Computed values

Ca4Bi0.467As1.533O in I4/mmm, tetragonal, random alloy by r2SCAN+rVV10 -> mean atomic volume 23.3 Å3/atom